Calculated properties

- CaZrO3 (P4/mbm, No. 127): r2SCAN meta-GGA energy above hull 80 meV/atom, cohesive energy 6.77 eV/atom, density 4.51 g/cm³ [experiment: CaZrO3 (perovskite type, Pnma): density 4.621 g/cm³ (X-ray cell volume)]
- CrTeSe (C2/m): r2SCAN + SOC magnetic anisotropy constant 1.56 MJ/m³, magnetic anisotropy energy 0.70 meV per magnetic atom, magnetic anisotropy field 9.6 T, magnetic hardness parameter 3.44, bound on the energy product 33 kJ/m³, spin magnetisation 0.41 T
- YAg3Se3 (P-31m): r2SCAN meta-GGA energy above hull 29 meV/atom, cohesive energy 3.75 eV/atom, density 6.50 g/cm³
- Li2PbRuCl8 (P-1): r2SCAN+rVV10 energy above hull 59 meV/atom, cohesive energy 3.31 eV/atom, density 3.54 g/cm³, formation energy with spin-orbit coupling -1.325 eV/atom
- TiRu4Al3 (I4/mmm, No. 139): r2SCAN meta-GGA absorption of a small sphere in water (400 to 700 nm) 12 μm²/μm³, absorption of a small sphere in water (700 to 1350 nm) 8.8 μm²/μm³
- alpha-VO(HPO4)·2H2O: r2SCAN+U+rVV10 mean Bader basin volume (V) 7.1 Å³, mean Bader basin volume (H) 1.7 Å³, mean Bader basin volume (P) 2.8 Å³, mean Bader basin volume (O) 15.3 Å³
- NbPtAu (Cmcm, No. 63): r2SCAN meta-GGA mean Bader charge (Nb) 1.36 e, mean Bader charge (Pt) -0.90 e, mean Bader charge (Au) -0.46 e
- Ba2GaRuO6 (Fm-3m): r2SCAN meta-GGA Curie Weiss temperature -228 K
- Na2MnPuSe4 (P2/m): r2SCAN meta-GGA calculated band gap 0.00 eV
- C15 CaPd2 (Fd-3m): r2SCAN meta-GGA states at the Fermi level per eV per atom of its element (Ca 3d) 0.16, states at the Fermi level per eV per atom of its element (Pd 4d) 0.50
- Sc5Mg6Zr (Cmmm, No. 65): r2SCAN meta-GGA resistivity times mean free path along worst axis 25.0 ×10⁻¹⁶ Ω m²
- Y3Au2Ga9 (Immm, No. 71): r2SCAN meta-GGA mean interband ε2 from 800 to 2500 nm 39
- La2Ag3 (I4/mmm, No. 139): r2SCAN meta-GGA interband ε2 (3 eV) 8.3, interband ε2 (5 eV) 5.5
- Pb2AcFeO6 (R3, No. 146): r2SCAN+U electron density of states mass 0.93 m_e, effective density of conduction states at 300 K 2.2e+19 per cm³, distance to the next conduction band of its spin 0.47 eV, hole mass 2.2 m_e, hole density of states mass 2.7 m_e, effective density of valence states at 300 K 1.1e+20 per cm³
- VAsP (C2/m): r2SCAN meta-GGA absorption of a small sphere in water (400 to 700 nm) 6.3 μm²/μm³, absorption of a small sphere in water (700 to 1350 nm) 2.6 μm²/μm³
- MnAu2 (Cmcm, No. 63): r2SCAN meta-GGA states at Fermi level with spin-orbit coupling 0.31 per eV per atom